Simulation summary

| Formula | Space group | Functional | Energy separation to the next conduction band at the CBM [eV] | Minimum VB1–VB2 splitting over states near the VBM [eV] | Effective hole mass mh* along the direction of smallest mass [m_e] | Largest principal effective mass of holes [m_e] | abs(Ev↑ − Ev↓) [eV] | Energy separation between the highest and second-highest valence bands at the VBM k-point [eV] |
|---|---|---|---|---|---|---|---|---|
| TlGa3(BO3)4 | P2_1/c | r2SCAN+rVV10 | 0.99 | 0.00 | 2.27 | 7.56 | 0.00 | 0.04 |
| calcite-type indium borate | - | r2SCAN+rVV10 | 3.54 | 0.20 | 1.36 | 3.93 | 0.00 | 0.56 |
| GeAs2O7 | Pnn2 | r2SCAN+rVV10 | 1.70 | 0.00 | 4.11 | 20.08 | 0.00 | 0.18 |